SevenNet-l3i5 (machine-learned potential) run on RuIr3 in I4/mmm, Co substituting for Ru, 1 in 8 finished: ΔE_sub = 0.03 eV
HSEsol run on TaMo2TiS8 in P-6m2, hexagonal, S-site Se (site 1 of 4), 12.5% Se finished: average DOS within approximately ±0.4 eV of the Fermi level = 0.213 states/eV per atom
DFT-r2SCAN run on Au2Pd5Te in I4/mmm, tetragonal, (100) facet, 6.1 Å film finished: work function φ = 4.91 eV
DFT-PBEsol run on SnPt3La in P2, monoclinic (remark: doubtful: it relaxed to a cell whose proportions differ from the given one's by over 8%) finished: average DOS within approximately ±0.4 eV of the Fermi level = 0.406 states/eV per atom
DFT-HSE06 run on AgLaSrSe3 in P2_1/m, monoclinic, (100) facet, 15.3 Å film finished: average nearest-neighbor distance = 2.819 angstrom, film thickness measured between the outermost atomic centers = 14.65 angstrom, closest atom–atom distance = 2.646 angstrom
PET-MAD-S 1.6+D3(BJ) (machine-learned potential) run on Cs2Sb in Pnma, orthorhombic, (100) facet, 16.0 Å film finished: surface energy per unit area = 0.23 J/m2
DFT-PBEsol run on TaZrSi in I4/mmm, tetragonal, (001) facet, 21.9 Å film finished: surface energy per unit area = 2.00 J/m2
MS0 run on CuGa2AsTe2 in I-4m2, (100) surface, 8.3 Å film finished: valence band maximum below the vacuum level = 4.07 eV
DFT-r2SCAN run on CoNbAs in Pnma, orthorhombic, neutral Co-on-Nb antisite, 24-atom cell finished: mean outward displacement of first-shell atoms from the defect site = -0.031 angstrom, maximum host-atom displacement Δr_max = 0.105 angstrom
DFT-r2SCAN run on Sc3As2Te in C2/m, monoclinic finished: average DOS within approximately ±0.4 eV of the Fermi level = 0.358 states/eV per atom, polycrystalline shear modulus in the Voigt-Reuss-Hill approximation = 55.26 GPa, VRH-averaged elastic modulus E = 135.4 GPa, isotropic Poisson ratio (VRH) = 0.225, polycrystalline P-wave velocity = 5.496 km s⁻¹, speed of sound (shear waves, polycrystal) = 3.273 km s⁻¹
GAM run on ordered Cd0.6Zn0.4Te in Cm, monoclinic finished: E_f = -0.36 eV per atom
DFT-r2SCAN run on Ta3Si2 in P4/mbm, tetragonal, neutral H at an interstitial site, 30-atom cell finished: maximum host-atom displacement Δr_max = 0.044 angstrom
DFT-r2SCAN run on NiPt6W in P4/mmm, tetragonal, neutral Pt vacancy (next to 8 Pt and 4 W), 32-atom cell (remark: doubtful) finished: net μ_spin per cell = 6.03 μ_B
DFT-r2SCAN run on Zn3Hf3N in Fd-3m, cubic, Hf-site Y, 1 in 12 finished: a-axis lattice constant = 12.01 angstrom, mean distance between the dopant and its 2 nearest neighbours = 2.357 angstrom, volumetric strain based on volume per atom = 1.594 %
DFT-PBEsol run on Bi3Sc9C2N in P-3m1, trigonal finished: average DOS within approximately ±0.4 eV of the Fermi level = 0.728 states/eV per atom, polycrystalline shear modulus in the Voigt-Reuss-Hill approximation = 70.00 GPa, VRH-averaged elastic modulus E = 171.3 GPa, highest zone-center phonon frequency of the computed cell = 499.5 cm⁻¹, mixing enthalpy with respect to Pm-3m Sc3BiN and Pm-3m Sc3BiC = 0.032 meV atom⁻¹, isotropic Poisson ratio (VRH) = 0.224
TASK run on γ-CuTi-type AgTi finished: average DOS within approximately ±0.4 eV of the Fermi level = 0.447 states/eV per atom
DFT-PBEsol run on AlCo2Mn in P4/mmm, tetragonal, Al-site Si, 1 in 8 finished: a-axis lattice constant = 3.947 angstrom, lattice parameter c = 2.845 angstrom, mean distance between the dopant and its 8 nearest neighbours = 2.387 angstrom, volumetric strain based on volume per atom = -0.428 %
HISS+SOC run on Sr2NF, (001) film, about 13 Å thick finished: computed bandgap energy = 1.93 eV
HSEsol run on RhAg8 in I4/mmm, neutral Ag vacancy (next to 10 Ag and 2 Rh), 27-atom cell finished: average DOS within approximately ±0.4 eV of the Fermi level = 0.340 states/eV per atom
DFT-PBEsol run on Fe2PdNi6 in C2/m, (001) surface, 21.4 Å film finished: computed bandgap energy = 0.00 eV
optB88-vdW run on YLaO3 in P-6m2, hexagonal, neutral La vacancy, 30-atom cell, from the pure elements (remark: doubtful: it includes the strain energy of another functional's geometry) finished: defect formation energy = 10.49 eV
HSE06+D3 run on ordered Hf0.6Zr0.4S1.8Te0.2 in Cm, monoclinic, isolated sheet, 2 layers finished: average nearest-neighbor distance = 2.554 angstrom, out-of-plane distance between the outermost atoms = 9.696 angstrom, mean interlayer spacing ⟨d⟩ = 6.231 angstrom
r²SCAN+rVV10 run on MoPd2 in Cmcm (remark: doubtful: it includes the strain energy of another functional's geometry) finished: E_f = -0.09 eV per atom
HLE16 run on BaZrNb2O8 in P-3m1 finished: direction-averaged optical dielectric constant = 3.349, directionally averaged long-wavelength refractive index = 1.830, refractive index difference ne − no = -0.078